Computed values

Ta2Si4C5 (space group R-3m); rVV10; average volume per atom 12 Å^3/atom
CdYRbN2 (space group Ima2); PET-MAD-S 1.6 (machine-learned potential); maximum zone-centre phonon frequency ω_max of the modelled cell 552.8 1/cm; ΔE vs. P-4m2 order 88.96 meV atom⁻¹
rutile MgF2; PBE+U; harmonic average of the effective mass of holes over crystal directions 3.076 m_0
ordered Sn0.5Si0.5O2 (space group F222); HSE06@PBE; theoretical electronic band gap 4.2 eV